Formula; Space group; Case; Theory; Remark; Surface energy γ [J m-2]
ordered Y2Se0.5S0.5Te2; Imm2, No. 44; (100) slab, thickness t = 4.4 Å; DFT-r2SCAN; doubtful: it includes the strain energy of another functional's geometry; 0.59
LuZrAu4; C2/m, No. 12; (100) slab, thickness t = 8.9 Å; PET-MAD-S 1.6 (machine-learned potential); -; 1.47